[r²SCAN] bismuth at the coincidence interface joining Cu(111) to bcc Ta(110), Γ = 1/0.78 atoms/nm², 14:10 interface supercell, twisted by 10.2°, Ta lattice strained 3.1% and -2.7% (remark: not checked against measurements; an idealized interface, with no sites tried inside the Ta; the conductor would break within itself first): free-surface segregation energy from a substitutional site in bulk Cu (negative if bound) (solute on the Cu fracture surface) = -2.76 eV
[transition-state theory on optB88-vdW//r²SCAN+rVV10] clean tungsten (110) surface, tetrakis(dimethylamido)hafnium adsorbed on a full inhibitor layer of methoxytrimethylsilane (bound by SiMe3(OMe) → SiC4H11O* + ½ H2; 2.7 per nm²), less one molecule per cell,, in-plane cell area 1.48 nm², pressure of the gas 10 Pa (remark: not checked against measurements; its electronic state is in doubt; with estimated vibrations): log10 of the equilibrium fractional coverage by the intact molecule, ignoring reactions (250 °C) = -3.5
[RPBE//rev-vdW-DF2] bond scission in adsorbed AlH3(N(CH3)3) yielding the adsorbates AlH3 and N(CH3)3 on the Cu(111) facet (remark: this method puts whole depositions too far uphill): reaction energy (each species adsorbed separately) = 0.61 eV
[r²SCAN+rVV10//rev-vdW-DF2] atomic O adsorbed on Mo/Si-terminated tetragonal MoSi2(110) (remark: the same calculation in rev-vdW-DF2 missed its lab check): formation energy (against H2O(g) and H2(g)) = -1.03 eV
[r²SCAN+rVV10] wurtzite-structure ZnO with 16.7% of its cation sites occupied by Mg, (0001) film, biaxial strain ε = 0%, one quasi-random cation arrangement in a Zn40Mg8O48 cell (remark: not checked against measurements): longitudinal sound speed along c at open circuit = 6.67 km/s
[transition-state theory on optB88-vdW//r²SCAN+rVV10 (no better than guessing on published processes)] clean Cu(111) vs. amorphous SiO2 with 4.1 OH/nm², initial uptake of Hf(NO3)4 after the inhibitor acetylacetone (enol) (100 Pa; a layer with a one-molecule gap in each cell wherever it stays), precursor pressure of 10 Pa (remark: r2SCAN+rVV10 missed its lab check on sticking probabilities; first steps on ideal surfaces, not a film's selectivity; one patch of a glass that a learned potential made; the slab has a lower form; this approach missed its lab check on selectivity; uptake on Cu(111) may be too high): log10 of the uptake rate on Cu(111) over that on SiO2 (250 °C) = 2.4, log10 of the uptake rate on Cu(111) over that on SiO2 (350 °C) = 3.0
[HSE06+rVV10 on r²SCAN+rVV10 geometries] one Pt atom on free-standing monolayer h-BN with a single B vacancy whose 3 rim atoms are replaced by O, where it lands, in a periodic sheet of 71 atoms: highest filled level relative to the vacuum (on the atom's side) = -5.83 eV, lowest empty level relative to the vacuum (on the atom's side) = -2.87 eV
[r²SCAN + Landauer transport] C-doped Σ3 (112)[1-10] symmetric tilt grain boundary of fcc Rh, interstitial solute, 1.41×10¹⁴ atoms/cm² (remark: this method missed its lab check on pure metals' clean boundaries; may not be converged): specific resistance added to the clean boundary's = 0.002 fΩ m², specific resistance = 0.369 fΩ m², mean electron reflection probability = 46.0 %, Landauer conductance per area = 1.248 ×10¹⁵ S/m²
[r²SCAN+rVV10] amorphous phase of Al2O3, reaction Al-O + CH3OH → Al-OCH3 + H-O of one molecule with one Al-O bond, product structure, from one representative bond of length 1.77 Å between the attacked Al (bound to 5 O) and the departing O (bound to 3 Al, at 127° and 130° to the bond) (remark: a learned potential made the glass; other bonds change too; the molecule splits at another bond first): distance from the attacked Al to the leaving O = 2.90 Å, distance from the attacked Al to the molecule's O = 1.85 Å, distance from the molecule's O to the transferred H = 3.31 Å, distance from the leaving O to the transferred H = 0.97 Å
[r²SCAN+rVV10] a free-standing (011) film of 8 cation layers cut from monoclinic (P21/c) HfO2, with 3 NH3 taken up on each face per 37 Å² cell (remark: not checked against measurements; sensitive to the arrangement of H): mean bond length in cation layer 1 (counted from the face with the higher vacuum level) = 2.144 Å, mean bond length in cation layer 2 (counted from the face with the higher vacuum level) = 2.133 Å, mean bond length in cation layer 3 (counted from the face with the higher vacuum level) = 2.124 Å, mean bond length in cation layer 4 (counted from the face with the higher vacuum level) = 2.124 Å, mean bond length in cation layer 5 (counted from the face with the higher vacuum level) = 2.124 Å, mean bond length in cation layer 6 (counted from the face with the higher vacuum level) = 2.122 Å
[r²SCAN+rVV10 in VASP] Zr(NEtMe)4 adsorbed on bare α-quartz SiO2(0001), closed by siloxane bridges, associative (non-dissociative) adsorption at 0.70 nm⁻² (remark: not checked against measurements): adsorption energy (negative if bound) = -0.78 eV
[collision-limit rate theory on CCSD(T)//ωB97X-D3(BJ)] the gas-phase ligand exchange Hf(CH3O)4 + BH3 → HfH(CH3O)3 + BH2OCH3 (remark: not checked against measurements; no saddle was found, and the real rate may be far lower; the pair may be trapped as a complex): log10 of an upper bound on the rate constant in cm³ molecule⁻¹ s⁻¹ (100 °C, high-pressure limit) = -9.8, log10 of an upper bound on the rate constant in cm³ molecule⁻¹ s⁻¹ (200 °C, high-pressure limit) = -9.5, log10 of an upper bound on the rate constant in cm³ molecule⁻¹ s⁻¹ (300 °C, high-pressure limit) = -9.3, log10 of an upper bound on the rate constant in cm³ molecule⁻¹ s⁻¹ (400 °C, high-pressure limit) = -9.2
[r²SCAN+rVV10] wurtzite Al0.67Sc0.33N with Mg on 2.08% of the cation sites and Ti on 2.08% of the cation sites, stress-free, one quasi-random Al30Sc16TiMgN48 cell, single domain (remark: not checked against measurements): piezoelectric constant e33 = 2.64 C/m², piezoelectric constant e31 = -0.73 C/m², piezoelectric constant e15 = -0.23 C/m², piezoelectric constant e31,f of a clamped film = -2.52 C/m²
[RPBE//rev-vdW-DF2] reaction Si(CH3)2(N(CH3)2)* → N(CH3)2* + Si(CH3)2* on Mo(110): activation barrier from the adsorbed reactant = 0.70 eV
[CCSD(T)//PBE0-D3(BJ)] gas-phase reaction SiCl3N(CH3)2 → CH3NCH2 + SiHCl3 (remark: the same calculation in ωB97M-V missed its lab check on main-group barriers): activation enthalpy at 298 K (one step) = 322.8 kJ/mol
[GGA-PBEsol] a (001) superlattice of perovskite SrTiO3 and CaZrO3, 1 and 1 cation planes in turn, stress-free, space group Pc, pseudocubic axes a ≤ b (remark: not checked against measurements; omits the quantum motion that keeps real SrTiO3 non-polar): mean polar displacement of Ti along a = 0.125 Å, mean polar displacement of Ti along b = 0.125 Å, mean polar displacement of Ti along c = 0.094 Å